Calculated properties

G0W0@ωB97X-D3(BJ)//ωB97X-D3(BJ) run on gaseous IrCp(C2Me2), name: (2-butyne)(cyclopentadienyl)iridium (remark: not checked against measurements) finished: binding energy of occupied level 7 counted down from the HOMO, degenerate levels counted once = 11.0 eV, binding energy of occupied level 8 counted down from the HOMO, degenerate levels counted once = 13.3 eV, binding energy of occupied level 9 counted down from the HOMO, degenerate levels counted once = 13.5 eV, binding energy of occupied level 10 counted down from the HOMO, degenerate levels counted once = 14.1 eV, binding energy of occupied level 11 counted down from the HOMO, degenerate levels counted once = 14.2 eV, binding energy of occupied level 12 counted down from the HOMO, degenerate levels counted once = 14.5 eV
r2SCAN+rVV10 on r2SCAN geometries run on Co_i in amorphous Sc2O3, charge 0, mean over cells' lowest sites (remark: not checked against measurements; a learned potential made the glass) finished: insertion energy relative to bulk Co = 2.11 eV, solution energy with a gas-phase Co atom as reference = -2.78 eV
r2SCAN+rVV10 run on mono-H-terminated Ge(100)-(2×1) (one H bonded to each dimer atom), etch step I(g) → I (on its neighbour Ge), with the surface's Ge-Ge (the named bond) parted, and Ge-H formed (the first reaction of I• near the Ge-Ge dimer bond of (*Ge)2(*GeH)GeI), 1.28 nm² cell (remark: not checked against measurements; the radical is already chemically bound; without the halogen atom's spin-orbit coupling) finished: adsorption energy before reaction (negative if bound) = -0.84 eV
r2SCAN+rVV10//rev-vdW-DF2 run on Al(CH3CH(CH2)CH3)2(acac) adsorbed on Al/Cu-terminated η2-CuAl(001) (axes b < c < a), acac: acetylacetonate (remark: the same calculation in rev-vdW-DF2 missed its lab check) finished: adsorption energy (negative values indicate binding) = -2.58 eV, formation energy referenced to solid Al and gas-phase CH4, H2O and H2 = 7.19 eV